{"formula": "gas-phase reaction HfI4 + Si(OH)(OSiH3)3 → Hf(OH)I3 + SiI(OSiH3)3", "case": "second reactant: a molecular model of a lone silanol; surface modeled: silica", "xc": "transition-state theory with Eckart tunneling on PBE0-D3(BJ)//ωB97X-D3(BJ)", "remark": "not checked against measurements; another of the model's groups binds in the highest saddle, which may lie too low", "log₁₀ of the second-order rate constant (cm³ molecule⁻¹ s⁻¹) in the infinite-pressure limit at 100 °C": -21.5, "log₁₀ of the second-order rate constant (cm³ molecule⁻¹ s⁻¹) in the infinite-pressure limit at 200 °C": -20.6, "log₁₀ of the second-order rate constant (cm³ molecule⁻¹ s⁻¹) in the infinite-pressure limit at 300 °C": -20.1, "log₁₀ of the second-order rate constant (cm³ molecule⁻¹ s⁻¹) in the infinite-pressure limit at 400 °C": -19.6}
{"formula": "gas-phase ligand exchange between SiH2I2 and SiH3N(CH3)2 to form SiHI2N(CH3)2 and SiH4", "xc": "transition-state theory with Eckart tunneling on CCSD(T)//ωB97X-D3(BJ)", "remark": "not checked against measurements; part of the path wasn't followed, so the barrier may be higher; its basis overbinds saddles with such heavy atoms, so the barrier is probably too low", "log₁₀ of the second-order rate constant (cm³ molecule⁻¹ s⁻¹) in the infinite-pressure limit at 100 °C": -26.5, "log₁₀ of the second-order rate constant (cm³ molecule⁻¹ s⁻¹) in the infinite-pressure limit at 200 °C": -24.3, "log₁₀ of the second-order rate constant (cm³ molecule⁻¹ s⁻¹) in the infinite-pressure limit at 300 °C": -22.8, "log₁₀ of the second-order rate constant (cm³ molecule⁻¹ s⁻¹) in the infinite-pressure limit at 400 °C": -21.8}
{"formula": "the gas-phase silylation TiBr4 + Si2Cl6 → Ti(SiCl3)Br3 + SiBrCl3", "xc": "transition-state theory with Eckart tunneling on PBE0-D3(BJ)//ωB97X-D3(BJ)", "remark": "not checked against measurements", "log₁₀ of the second-order rate constant (cm³ molecule⁻¹ s⁻¹) in the infinite-pressure limit at 100 °C": -45.5, "log₁₀ of the second-order rate constant (cm³ molecule⁻¹ s⁻¹) in the infinite-pressure limit at 200 °C": -39.2, "log₁₀ of the second-order rate constant (cm³ molecule⁻¹ s⁻¹) in the infinite-pressure limit at 300 °C": -35.0, "log₁₀ of the second-order rate constant (cm³ molecule⁻¹ s⁻¹) in the infinite-pressure limit at 400 °C": -32.0}
{"formula": "the gas-phase abstraction HfCl4 + CH3 → HfCl3 + CH3Cl", "xc": "transition-state theory with Eckart tunneling on r2SCAN-D4//ωB97X-D3(BJ)", "remark": "not checked against measurements; strong spin-orbit coupling is left out", "log₁₀ of the second-order rate constant (cm³ molecule⁻¹ s⁻¹) in the infinite-pressure limit at 100 °C": -31.3, "log₁₀ of the second-order rate constant (cm³ molecule⁻¹ s⁻¹) in the infinite-pressure limit at 200 °C": -26.5, "log₁₀ of the second-order rate constant (cm³ molecule⁻¹ s⁻¹) in the infinite-pressure limit at 300 °C": -23.5, "log₁₀ of the second-order rate constant (cm³ molecule⁻¹ s⁻¹) in the infinite-pressure limit at 400 °C": -21.4}
{"formula": "gas-phase reaction CoCp(CO)2 + Si(CH3)(OSiH3)3 → Co(CH3)(CO)2 + Si(OSiH3)3(cyclo[CHCHCHCHCH])", "case": "second reactant: a molecular model of a methyl; surface modeled: a low-k organosilicate", "xc": "transition-state theory with Eckart tunneling on PW6B95-D3(BJ)//ωB97X-D3(BJ)", "remark": "not checked against measurements; needs a change of spin, so may be far slower", "log₁₀ k∞ at 100 °C (triplet PES, k∞ in cm³ molec⁻¹ s⁻¹)": -50.1, "log₁₀ k∞ at 200 °C (triplet PES, k∞ in cm³ molec⁻¹ s⁻¹)": -42.9, "log₁₀ k∞ at 300 °C (triplet PES, k∞ in cm³ molec⁻¹ s⁻¹)": -38.1, "log₁₀ k∞ at 400 °C (triplet PES, k∞ in cm³ molec⁻¹ s⁻¹)": -34.7}
{"formula": "gas-phase reaction MoOCl4 + Si(OCH3)(OSiH3)3 → MoO(CH3O)Cl3 + SiCl(OSiH3)3", "case": "second reactant: a molecular model of a methoxy group; surface modeled: silica", "xc": "transition-state theory with Eckart tunneling on ωB97M-V//ωB97X-D3(BJ)", "remark": "not checked against measurements", "log₁₀ of the second-order rate constant (cm³ molecule⁻¹ s⁻¹) in the infinite-pressure limit at 100 °C": -24.0, "log₁₀ of the second-order rate constant (cm³ molecule⁻¹ s⁻¹) in the infinite-pressure limit at 200 °C": -22.6, "log₁₀ of the second-order rate constant (cm³ molecule⁻¹ s⁻¹) in the infinite-pressure limit at 300 °C": -21.6, "log₁₀ of the second-order rate constant (cm³ molecule⁻¹ s⁻¹) in the infinite-pressure limit at 400 °C": -20.9}
{"formula": "gas-phase reaction MoOF4 + Si(NH2)4 → Mo(OSi(NH2)3)(NH2)F4", "case": "second reactant: a molecular model of an amino group; surface modeled: silicon nitride", "xc": "transition-state theory with Eckart tunneling on ωB97M-V//ωB97X-D3(BJ) (ωB97X-V for some structures)", "remark": "not checked against measurements; part of the path wasn't followed, so the barrier may be higher", "log₁₀ of the second-order rate constant (cm³ molecule⁻¹ s⁻¹) in the infinite-pressure limit at 100 °C": -24.9, "log₁₀ of the second-order rate constant (cm³ molecule⁻¹ s⁻¹) in the infinite-pressure limit at 200 °C": -22.8, "log₁₀ of the second-order rate constant (cm³ molecule⁻¹ s⁻¹) in the infinite-pressure limit at 300 °C": -21.5, "log₁₀ of the second-order rate constant (cm³ molecule⁻¹ s⁻¹) in the infinite-pressure limit at 400 °C": -20.5}
{"formula": "gas-phase reaction Al(CH3)3 + HOSiH2OSiH2OH → Al(OSiH2OSiH2OH)(CH3)2 + CH4", "case": "second reactant: a molecular model of a pair of neighbouring silanols; surface modeled: silica", "xc": "transition-state theory with Eckart tunneling on PBE0-D3(BJ)//ωB97X-D3(BJ)", "remark": "not checked against measurements; a proton relay through the neighboring OH wasn't searched, and can be far lower; overstated, as the saddle lies below the reactants", "log₁₀ of the second-order rate constant (cm³ molecule⁻¹ s⁻¹) in the infinite-pressure limit at 100 °C": -11.8, "log₁₀ of the second-order rate constant (cm³ molecule⁻¹ s⁻¹) in the infinite-pressure limit at 200 °C": -12.7, "log₁₀ of the second-order rate constant (cm³ molecule⁻¹ s⁻¹) in the infinite-pressure limit at 300 °C": -13.2, "log₁₀ of the second-order rate constant (cm³ molecule⁻¹ s⁻¹) in the infinite-pressure limit at 400 °C": -13.5}